Calculated properties

1. β-BaZn2As2 [I4/mmm], (103) surface: r2SCAN meta-GGA ionisation energy 3.9 eV